Simulation summary

DFT-HSE06 run on tetragonal Rh2PtIn [P4/mmm], Cd replacing In (Cd_{In}), 1/8 substitution finished: substitution energy = 1.05 eV
DFT-r2SCAN run on rhombohedral In4Ga3As6Sb [R3m] finished: theoretical gap between filled and empty levels = 0.000 eV
rVV10 run on cubic NiCuAl2 [Fm-3m], Zn replacing Al (Zn_{Al}), 1/16 substitution finished: density of states within about 0.4 eV of the Fermi level = 0.250 states/eV per atom
DFT-HSE06 run on WAlO4 [P21/c], (010) surface, 9.0 Å film (remark: doubtful: it includes the strain energy of another functional's geometry) finished: surface energy = 0.92 J/m2
DFT-PBEsol run on Cd5Zn3Se8 [Cm], neutral Cd-on-Zn antisite (site 1 of 3), 32-atom cell, from the pure elements finished: formation energy = 0.08 eV
r2SCAN+SOC run on orthorhombic Au4Pd3 [Immm] (remark: doubtful: it includes the strain energy of another functional's geometry) finished: formation energy = -0.12 eV/atom
DFT-r2SCAN run on Ge4Se5O3 [P1] finished: volume = 23.4 Å³/atom
optB86b-vdW run on Pb4SnSe4Te [Cm], neutral Pb vacancy (site 2 of 4), 30-atom cell, from the pure elements (remark: doubtful: it includes the strain energy of another functional's geometry) finished: formation energy = 2.14 eV
DFT-PBEsol run on hexagonal Ni2SnSb (11-20) [P-6m2], slab thickness = 9.8 Å finished: surface energy = 1.34 J/m2
r2SCANh+SOC run on rhombohedral Ti5Pt5Ge3Si2 [R3m], Hf replacing Ti (Hf_{Ti}) (site 5 of 5), dopant: Hf, 20% (remark: doubtful: the step to a band edge, which was taken from another method's bands, may not hold here) finished: theoretical widest gap near the Fermi level = 1.491 eV, theoretical gap between filled and empty levels = 1.491 eV
DFT-r2SCAN run on Y3InN2 [P63/mmc], Gd substituting for Y (6-fold site), 1 in 18 finished: density of states within about 0.4 eV of the Fermi level = 0.342 states/eV per atom, spin polarisation near the Fermi level = -0.39 %, net spin moment of the cell = 7.161 μB, largest spin moment on one atom = 6.995 μB
evGW0@r2SCAN run on wurtz-stannite Cu2ZnSiS4, Zr replacing Zn (Zr_{Zn}), 1/4 substitution finished: theoretical widest gap near the Fermi level = 1.552 eV; vs experiment: undoped Cu2ZnSiS4 (orthorhombic, wurtzite-derived, Pmn21): band gap = 3.25 eV
PBEsol+DMFT run on cubic YFeF6 [Fm-3m] finished: largest lasting moment of a d shell in the paramagnet = 4.810 μB, largest instantaneous moment of a d shell = 4.828 μB
PBEsol+DMFT run on luzonite Cu3AsS4, Mg replacing As (Mg_{As}), 1/4 substitution finished: largest lasting moment of a d shell in the paramagnet = 0.013 μB, largest instantaneous moment of a d shell = 0.359 μB
WC run on hexagonal YAgAl (10-10) [P-62m], slab thickness = 12.4 Å finished: work function = 2.69 eV
rVV10 run on triclinic MnCl2Br2 [P-1], neutral vacant Cl site (Va_{Cl}), periodic cell with 30 atoms finished: mean outward shift of the defect site's first shell of neighbours = 0.207 Å, largest shift of a host atom = 0.566 Å
r2SCAN+D3(BJ) run on trigonal InGaAlAs3 [P3m1], neutral vacant As site (Va_{As}) (next to 3 Al and 1 In), 24-atom cell, chemical potentials of the pure elements (remark: doubtful: it includes the strain energy of another functional's geometry) finished: formation energy = 3.94 eV
DFT-PBEsol run on CrMnIrSi, (110)-oriented slab, film thickness ~8 Å (remark: doubtful) finished: work function = 4.83 eV
rVV10 run on rhombohedral Hf2Ti2VN5 [R-3m], neutral antisite Hf on the vanadium sublattice (Hf_{V}), periodic cell with 40 atoms finished: density of states within about 0.4 eV of the Fermi level = 0.443 states/eV per atom
HLE17 run on InGaAl2N4 [P-42c], neutral Al vacancy (site 1 of 2), 32-atom cell finished: net spin moment of the cell = 2.994 μB, largest spin moment on one atom = 0.552 μB
DFT-HSE06 run on trigonal VCo2NiSi5 [P3m1] finished: density of states within about 0.2 eV of the Fermi level = 0.185 states/eV per atom
DFT-r2SCAN run on NbTe3, Ta replacing Nb (Ta_{Nb}) in a sheet, 1/8 substitution finished: substitution energy = 0.38 eV
DFT-PBEsol run on rhombohedral Zr3Mo3N4 [R32], neutral H at an interstitial site (H_{i}), periodic cell with 40 atoms finished: density of states within about 0.4 eV of the Fermi level = 0.505 states/eV per atom
HISS run on AgBS2, (100)-oriented slab, ≈13-Å-thick layer with the outermost S substituted by O, indices in the ordered crystal's lattice basis finished: ionization energy = 6.70 eV